First-principles data

monoclinic HfO2(001) fluorinated with 7.6 bridging F/nm², recoil ejection of Hf from the surface, kick 50° from the outward normal at a random open azimuth to the Hf atom, which has 4 Hf-O and 2 Hf-F bonds to the surface and lies 1.13 Å below the highest atom, 1.06 nm² cell at 0 K, one trajectory after a recoil of 36.23 eV, the departing fragment being the kicked atoms with any ligands that hung on them, less any that have broken away | r2SCAN molecular dynamics (remark: may be off, as the trajectory didn't conserve energy well) | out-of-plane kinetic energy of the departing fragment at 117.59 fs: 2.74 eV | out-of-plane kinetic energy of the departing fragment at 152.63 fs: 1.70 eV | out-of-plane kinetic energy of the departing fragment at 193.41 fs: 1.90 eV